First-principles data

1. amorphous TiO$_2$ at 4.1 OH·nm⁻² bearing the O-Ru(C$_6$H$_6$)(chd·H)* species left when Ru(C$_6$H$_6$)(chd) reacts with O-H* and the H goes onto the chd ring, reaction Ru(C6H6)(chd·H)* + H2 → RuH(C6H6)* + chd·H2, cell footprint 1.46 nm², gas pressure set to 10 Pa: transition-state theory on HSE06-D3(BJ)//r²SCAN+rVV10 (remark: not checked against measurements; a lower path may exist; one patch of a glass that a learned potential made) Arrhenius activation energy referenced to the adsorbed state at 250 °C 1.07 eV, common logarithm of the forward reaction rate coefficient (per second, from the adsorbed state) at 250 °C 2.7, log10 of the reverse rate constant in s⁻¹ at 250 °C 7.5, log10 of the reaction probability per surface collision at 250 °C -9.9
2. W (110), bare, reaction Y(MeCp)3 → C18H20Y* + H* (by C-H scission; Y(MeCp)3 = tris(methylcyclopentadienyl)yttrium) at a full inhibitor layer of aniline (bound by aniline → C6H6N* + ½ H2; 2.7 per nm²), cell footprint 1.48 nm², gas pressure set to 10 Pa: transition-state theory on optB88-vdW//r²SCAN+rVV10 (remark: not checked against measurements; the inhibitors move aside, over an unknown barrier; with estimated vibrations) Arrhenius activation energy referenced to the adsorbed state at 250 °C 0.96 eV, common logarithm of the forward reaction rate coefficient (per second, from the adsorbed state) at 250 °C 2.2, log10 of the reverse rate constant in s⁻¹ at 250 °C 7.6, log10 of the reaction probability per surface collision at 250 °C -5.3
3. hydroxylated (0001) face of hexagonal La$_2$O$_3$ at an areal OH density of 10.0 nm⁻², reaction [C6H6N]* + MoO2Cl2 → Cl* + [C6H6N]MoO2Cl at a full inhibitor layer of aniline (bound by aniline + OH* → C6H6N* + H2O; 3.3 per nm²), less one molecule per cell,, cell footprint 1.20 nm², gas pressure set to 10 Pa: transition-state theory on optB88-vdW//r²SCAN+rVV10 (remark: not checked against measurements; from a constrained structure, not a true saddle; the products lie above the transition state; the slab has a lower form; the surface has many forms, and lower ones may exist; with estimated vibrations) Arrhenius activation energy referenced to the adsorbed state at 400 °C 0.33 eV, common logarithm of the forward reaction rate coefficient (per second, from the adsorbed state) at 400 °C 10.7, log10 of the reaction probability per surface collision at 400 °C 0.0
4. bare Cu(111), reaction [C6H6N]* + Ru(acac)2(CO)2 → acac* + [C6H6N]Ru(acac)(CO)2 (Ru(acac)2(CO)2 = bis(acetylacetonato)dicarbonylruthenium) at a full inhibitor layer of aniline (bound by aniline → C6H6N* + ½ H2; 5.4 per nm²), less one molecule per cell,, 1.48 nm² cell, gas at 10 Pa: transition-state theory on rev-vdW-DF2//r²SCAN+rVV10 (remark: not checked against measurements; a surface atom is drawn up, over an unknown barrier; an inhibitor lifts off the surface, over an unknown barrier; from a constrained structure, not a true saddle; with estimated vibrations) Arrhenius activation energy referenced to the adsorbed state at 250 °C 2.86 eV, common logarithm of the forward reaction rate coefficient (per second, from the adsorbed state) at 250 °C -14.8, log10 of the reaction probability per surface collision at 250 °C -29.7
5. methylated amorphous SiO2 (a model of SiOCH), with 2.8 Si-CH3 and 1.4 OH per nm², carrying the product of O-H* + Mo(PhEt)2 → O-Mo(PhEt)(PhEt·H)*, reaction Mo(PhEt)(PhEt·H)* + H2 → MoH(PhEt)* + PhEt·H2, cell footprint 1.45 nm², gas pressure set to 10 Pa: transition-state theory on ωB97M-V//r²SCAN+rVV10 (remark: not checked against measurements; a lower path may exist; one patch of a glass that a learned potential made; the precursor's own reaction is doubtful; the slab may have a lower form) Arrhenius activation energy referenced to the adsorbed state at 250 °C 1.19 eV, common logarithm of the forward reaction rate coefficient (per second, from the adsorbed state) at 250 °C -1.2, log10 of the reverse rate constant in s⁻¹ at 250 °C 9.8, log10 of the reaction probability per surface collision at 250 °C -14.0
6. amorphous HfO$_2$ with 6.7 OH/nm², reaction O-H* + Hf(NMe2)4 → O-Hf(NMe2)3* + HNMe2 (Hf(NMe2)4 = tetrakis(dimethylamido)hafnium) at a full inhibitor layer of CF3C2H4SH (bound by CF3C2H4SH + OH* → C3H4SF3* + H2O; 3.3 per nm²), cell footprint 1.19 nm², gas pressure set to 10 Pa: transition-state theory on ωB97M-V//r²SCAN+rVV10 (remark: not checked against measurements; an unconfirmed saddle; one patch of a glass that a learned potential made; with estimated vibrations) Arrhenius activation energy referenced to the adsorbed state at 250 °C 0.38 eV, common logarithm of the forward reaction rate coefficient (per second, from the adsorbed state) at 250 °C 3.5, log10 of the reverse rate constant in s⁻¹ at 250 °C 10.9, log10 of the reaction probability per surface collision at 250 °C -8.1
7. Cu2O(100) with 5.6 bridging OH per nm² (a model of copper's native oxide), carrying the product of O-H* + MoO2(acac)2 → O-MoO2(acac)* + Hacac, reaction MoO2(acac)* + H2 → MoHO2* + Hacac, 1.43 nm² cell, gas at 10 Pa: transition-state theory on HSE06-D3(BJ)//r²SCAN+rVV10 (remark: not checked against measurements; the precursor's own reaction is doubtful) Arrhenius activation energy referenced to the adsorbed state at 250 °C 1.21 eV, common logarithm of the forward reaction rate coefficient (per second, from the adsorbed state) at 250 °C -0.6, log10 of the reverse rate constant in s⁻¹ at 250 °C 8.1, −k$_B$ d ln k$_{des}$/d(1/T) of the gaseous product at 250 °C 0.69 eV, log10 k$_{des}$ (k$_{des}$ in s⁻¹) for the gaseous product at 250 °C 11.5, log10 of the reaction probability per surface collision at 250 °C -13.4
8. a-Si$_3$N$_4$ with an areal density of 4.3 per nm² for NH$_2$ and 4.3 per nm² for NH, reaction [C2H4S2]H* + Hf(NMe2)4 → [C2H4S2]Hf(NMe2)3* + HNMe2 (Hf(NMe2)4 = tetrakis(dimethylamido)hafnium) at a full inhibitor layer of 1,2-ethanedithiol (bound by ethanedithiol + NH2* → C2H5S2* + NH3; 3.4 per nm²), cell footprint 1.16 nm², gas pressure set to 10 Pa: transition-state theory on r²SCAN+rVV10 (remark: not checked against measurements; its edge-sharing tetrahedra may be unusually reactive; one patch of a glass that a learned potential made; the reference layer relaxed to a lower form; the slab has a lower form; the top may be a constrained point on the way into the layer; with estimated vibrations) Arrhenius activation energy referenced to the adsorbed state at 250 °C 0.19 eV, log10 of the forward prefactor in s⁻¹ at 250 °C, with the adsorbed state as the initial state 13.1, common logarithm of the forward reaction rate coefficient (per second, from the adsorbed state) at 250 °C 11.3, log10 of the reverse rate constant in s⁻¹ at 250 °C 5.4, log10 of the reaction probability per surface collision at 250 °C -1.1
9. clean TiN (100) facet, reaction RuCpEt(CO)2 → Ru(C5H5)(CO)2* + Et* (RuCpEt(CO)2 = dicarbonyl(cyclopentadienyl)(ethyl)ruthenium) at a full inhibitor layer of acetic acid (bound by AcOH → C2H3O2* + ½ H2; 5.6 per nm²), cell footprint 1.78 nm², gas pressure set to 10 Pa: transition-state theory on r²SCAN+rVV10 (remark: not checked against measurements; an unconfirmed saddle; with estimated vibrations) Arrhenius activation energy referenced to the adsorbed state at 250 °C 2.47 eV, log10 of the forward prefactor in s⁻¹ at 250 °C, with the adsorbed state as the initial state 13.7, common logarithm of the forward reaction rate coefficient (per second, from the adsorbed state) at 250 °C -10.1, log10 of the forward turnover frequency in s⁻¹ at 250 °C, neglecting the reverse reaction -20.4
10. bare tetragonal W$_2$N(001), β-Mo$_2$N-type, reaction MoCl5 → MoCl3* + Cl* + Cl* (in which further bonds part too), cell footprint 1.46 nm², gas pressure set to 10 Pa: transition-state theory on r²SCAN+rVV10 (remark: this method missed its lab check on sticking probabilities; the slab has a lower form) Arrhenius activation energy referenced to the adsorbed state at 250 °C 0.39 eV, log10 of the forward prefactor in s⁻¹ at 250 °C, with the adsorbed state as the initial state 13.0, common logarithm of the forward reaction rate coefficient (per second, from the adsorbed state) at 250 °C 9.2, log10 of the forward turnover frequency in s⁻¹ at 250 °C, neglecting the reverse reaction 4.1
11. amorphous Al2O3 with 7.2 F per nm², reaction F* + Hf(MeCp)2Me(OMe) → OMe* + Hf(MeCp)2MeF (Hf(MeCp)2Me(OMe) = methoxo(methyl)bis(methylcyclopentadienyl)hafnium), 2.22 nm² cell, gas at 10 Pa: transition-state theory on ωB97M-V//r²SCAN+rVV10 (remark: r2SCAN+rVV10 missed its lab check on sticking probabilities; a higher saddle may lie on the way; one patch of a glass that a learned potential made; the slab has a lower form) Arrhenius activation energy referenced to the adsorbed state at 250 °C 1.23 eV, common logarithm of the forward reaction rate coefficient (per second, from the adsorbed state) at 250 °C 0.3, log10 of the reverse rate constant in s⁻¹ at 250 °C 7.1, log10 of the reaction probability per surface collision at 250 °C -0.1
12. clean (001) surface of C54-type TiSi$_2$, reaction [C4H9O3P]H* + Hf(NMe2)4 → [C4H9O3P]Hf(NMe2)3* + HNMe2 (Hf(NMe2)4 = tetrakis(dimethylamido)hafnium) at a full inhibitor layer of butylphosphonic acid (bound by BuPO3H2 → PC4H10O3* + H*; 3.8 per nm²), less one molecule per cell,, cell footprint 1.57 nm², gas pressure set to 10 Pa: transition-state theory on r²SCAN+rVV10 (remark: not checked against measurements; from a constrained structure, not a true saddle; the slab has a lower form; the true top may be higher; with estimated vibrations) Arrhenius activation energy referenced to the adsorbed state at 250 °C 0.08 eV, common logarithm of the forward reaction rate coefficient (per second, from the adsorbed state) at 250 °C 7.3, log10 of the reaction probability per surface collision at 250 °C -5.2
13. model of the native oxide film on cobalt, wurtzite CoO(0001) with bridging OH at a surface density of 5.7 nm⁻², reaction Ru(tmm)(CO)3 → Ru(tmm)(CO)2* + CO (Ru(tmm)(CO)3 = tricarbonyl(trimethylenemethane)ruthenium) at a full inhibitor layer of butylphosphonic acid (bound by BuPO3H2 → PC4H10O3* + H*; 2.8 per nm²), less one molecule per cell,, cell footprint 1.40 nm², gas pressure set to 10 Pa: transition-state theory on optB88-vdW//r²SCAN+rVV10 (remark: not checked against measurements; an unconfirmed saddle; this method nearly closes the oxide's gap; with estimated vibrations) Arrhenius activation energy referenced to the adsorbed state at 250 °C 1.86 eV, common logarithm of the forward reaction rate coefficient (per second, from the adsorbed state) at 250 °C -4.7, log10 of the reaction probability per surface collision at 250 °C -11.7
14. amorphous WO3 with 4.1 OH per nm² (a model of tungsten's native oxide), reaction O-H* + Ru(chd)(CO)3 → O-Ru(CO)3(chd·H)* (Ru(chd)(CO)3 = tricarbonyl(1,3-cyclohexadiene)ruthenium), 1.46 nm² cell, gas at 10 Pa: transition-state theory on rev-vdW-DF2//r²SCAN+rVV10 (remark: this method missed its lab check on sticking probabilities; a higher saddle may lie on the way; one patch of a glass that a learned potential made) Arrhenius activation energy referenced to the adsorbed state at 250 °C 0.73 eV, common logarithm of the forward reaction rate coefficient (per second, from the adsorbed state) at 250 °C 4.8, log10 of the reverse rate constant in s⁻¹ at 250 °C 5.8, log10 of the forward turnover frequency in s⁻¹ at 250 °C, neglecting the reverse reaction -3.9
15. Mo(110) with a (2×1) overlayer of 0.5 ML O in threefold hollow sites, reaction [C4H9S]* + HfCl4 → Cl* + [C4H9S]HfCl3* at a full inhibitor layer of butanethiol (bound by BuSH → C4H9S* + ½ H2; 5.0 per nm²), less one molecule per cell,, cell footprint 1.82 nm², gas pressure set to 10 Pa: transition-state theory on r²SCAN+rVV10 (remark: not checked against measurements; from a constrained structure, not a true saddle; the reference layer relaxed to a lower form; the top may be a constrained point on the way into the layer; with estimated vibrations) Arrhenius activation energy referenced to the adsorbed state at 250 °C 0.34 eV, log10 of the forward prefactor in s⁻¹ at 250 °C, with the adsorbed state as the initial state 12.1, common logarithm of the forward reaction rate coefficient (per second, from the adsorbed state) at 250 °C 8.8, log10 of the reverse rate constant in s⁻¹ at 250 °C -1.5, log10 of the forward turnover frequency in s⁻¹ at 250 °C, neglecting the reverse reaction -0.4
16. Ir (111), bare, reaction MoF6 → MoF5* + F*, cell footprint 1.02 nm², gas pressure set to 10 Pa: transition-state theory on optB88-vdW//r²SCAN+rVV10 (remark: r2SCAN+rVV10 missed its lab check on sticking probabilities; a higher saddle may lie on the way; the adsorbed molecule has a nearly broken bond; the saddle may be that of another motion) Arrhenius activation energy referenced to the adsorbed state at 250 °C 0.22 eV, common logarithm of the forward reaction rate coefficient (per second, from the adsorbed state) at 250 °C 10.7, log10 of the forward turnover frequency in s⁻¹ at 250 °C, neglecting the reverse reaction 1.4
17. Co (0001), bare, reaction Ru(chd)(CO)3 → C9H7O3Ru* + H* (by C-H scission; Ru(chd)(CO)3 = tricarbonyl(1,3-cyclohexadiene)ruthenium), cell footprint 0.84 nm², gas pressure set to 10 Pa: transition-state theory on r²SCAN+rVV10 (remark: this method missed its lab check on sticking probabilities; a higher saddle may lie on the way; a lower path may exist; with estimated vibrations) Arrhenius activation energy referenced to the adsorbed state at 250 °C 0.38 eV, log10 of the forward prefactor in s⁻¹ at 250 °C, with the adsorbed state as the initial state 14.3, common logarithm of the forward reaction rate coefficient (per second, from the adsorbed state) at 250 °C 10.6, log10 of the reverse rate constant in s⁻¹ at 250 °C 9.9, log10 of the reaction probability per surface collision at 250 °C 0.0
18. hydrogen-terminated 4H-SiC(0001) surface with one H bonded to each topmost Si, reaction Si-H* + MoF6 → Si-F* + MoHF5, cell footprint 0.98 nm², gas pressure set to 10 Pa: transition-state theory on r²SCAN+rVV10 (remark: this method missed its lab check on sticking probabilities; an electron probably moves on adsorption; on the hexagonally stacked one of this polytype's two terraces) Arrhenius activation energy referenced to the adsorbed state at 250 °C 1.27 eV, log10 of the forward prefactor in s⁻¹ at 250 °C, with the adsorbed state as the initial state 11.2, common logarithm of the forward reaction rate coefficient (per second, from the adsorbed state) at 250 °C -1.0
19. θ-TaN(0001) terminated by a full layer of NH at the next N sites, reaction N-H* + MoF6 → N-MoF5* + HF, cell footprint 0.89 nm², gas pressure set to 10 Pa: transition-state theory on rev-vdW-DF2//r²SCAN+rVV10 (remark: this method missed its lab check on sticking probabilities; includes a rearrangement of the surface; its electronic state is in doubt) Arrhenius activation energy referenced to the adsorbed state at 250 °C 1.06 eV, common logarithm of the forward reaction rate coefficient (per second, from the adsorbed state) at 250 °C 1.3
20. amorphous MoO$_3$ with 4.1 OH/nm² (model of the native oxide on Mo), reaction O-H* + Ru(tmm)(CO)3 → O-Ru(CO)3(tmm·H)* (Ru(tmm)(CO)3 = tricarbonyl(trimethylenemethane)ruthenium) at a full inhibitor layer of pyridine (bound by pyridine → C5H4N* + H*; 2.0 per nm²), cell footprint 1.46 nm², gas pressure set to 10 Pa: transition-state theory on rev-vdW-DF2//r²SCAN+rVV10 (remark: not checked against measurements; a structure isn't fully relaxed; from a constrained structure, not a true saddle; one patch of a glass that a learned potential made; with estimated vibrations) Arrhenius activation energy referenced to the adsorbed state at 250 °C 0.82 eV, common logarithm of the forward reaction rate coefficient (per second, from the adsorbed state) at 250 °C 5.2, log10 of the forward turnover frequency in s⁻¹ at 250 °C, neglecting the reverse reaction -2.1
21. silicon (100)-(2×1) surface in which every dimer carries one OH group and one hydrogen atom (OH always on the same side of the row), reaction O-H* + MoCl5 → O-MoCl4* + HCl, cell footprint 1.18 nm², gas pressure set to 10 Pa: transition-state theory on r²SCAN+rVV10 (remark: this method missed its lab check on sticking probabilities; a lower, reacted state exists; includes a surface proton's move; other bonds change too) Arrhenius activation energy referenced to the adsorbed state at 250 °C 0.79 eV, log10 of the forward prefactor in s⁻¹ at 250 °C, with the adsorbed state as the initial state 14.7, common logarithm of the forward reaction rate coefficient (per second, from the adsorbed state) at 250 °C 7.1
22. amorphous Ta$_2$O$_5$ carrying chemisorbed O-Mo(PhEt)(PhEt·H)* (from Mo(PhEt)2 + O-H*, H added to one PhEt), 4.7 OH per nm², reaction Mo(PhEt)(PhEt·H)* + H2 → MoH(PhEt)* + PhEt·H2, cell footprint 1.27 nm², gas pressure set to 10 Pa: transition-state theory on rev-vdW-DF2//r²SCAN+rVV10 (remark: not checked against measurements; a lower path may exist; a structure isn't fully relaxed; includes a rearrangement of the surface; one patch of a glass that a learned potential made; the precursor's own reaction is doubtful; the reference surface isn't in its lowest form; the saddle may be that of another motion; the slab has a lower form; the surface rearranged as it relaxed) Arrhenius activation energy referenced to the adsorbed state at 250 °C 1.03 eV, common logarithm of the forward reaction rate coefficient (per second, from the adsorbed state) at 250 °C 3.4
23. AlN(0001), with NH2 on three in four of the top Al atoms and NH3 on the rest, carrying the product of N-H* + MoO2(acac)2 → N-MoO(OH)(acac)2*, reaction MoO(OH)(acac)2* + H2 → MoHO(OH)(acac)* + Hacac, cell footprint 1.00 nm², gas pressure set to 10 Pa: transition-state theory on rev-vdW-DF2//r²SCAN+rVV10 (remark: not checked against measurements; an unconfirmed saddle; the adsorbed and transition states count from slightly different forms of the surface; the polar slab has an unscreened field; the precursor's own reaction is doubtful; the saddle covers only part of the step; with estimated vibrations) Arrhenius activation energy referenced to the adsorbed state at 250 °C 1.02 eV, common logarithm of the forward reaction rate coefficient (per second, from the adsorbed state) at 250 °C 2.4
24. NH$_2$/OH/NH-terminated amorphous Si$_2$N$_2$O (1.7, 3.4 and 3.4 groups/nm², respectively), reaction O-H* + Ru(EtCp)2 → O-Ru(EtCp)* + EtCpH (Ru(EtCp)2 = bis(ethylcyclopentadienyl)ruthenium) at a full inhibitor layer of (dimethylamino)trimethylsilane (bound by SiMe3(NMe2) + H* → SiC3H9* + C2H7N; 2.5 per nm²), less one molecule per cell,, cell footprint 1.18 nm², gas pressure set to 10 Pa: transition-state theory on ωB97M-V//r²SCAN+rVV10 (remark: not checked against measurements; its edge-sharing tetrahedra may be unusually reactive; one patch of a glass that a learned potential made; the slab has a lower form; with estimated vibrations) Arrhenius activation energy referenced to the adsorbed state at 250 °C 3.00 eV, common logarithm of the forward reaction rate coefficient (per second, from the adsorbed state) at 250 °C -16.1, log10 of the reverse rate constant in s⁻¹ at 250 °C 8.3, log10 of the reaction probability per surface collision at 250 °C -26.6